Calculated properties

According to DFT-HSE06, a complex of a substitutional Au impurity and a substitutional C impurity (Au_Si–C_Si) in diamond cubic Si in Fd-3m (charge 0, spin 1/2, about Cs symmetry, nucleus: Si with 4 Si at 2.35 to 2.38 Å, 7.63 Å from the atom with the most spin, mean of 2 alike) (remark: the isotropic part lacks core polarization) has an isotropic hyperfine interaction with the ²⁹Si nucleus of -11.5 MHz and an A_dip(²⁹Si) (A∥ = A_iso + 2A_dip) of -2.10 MHz.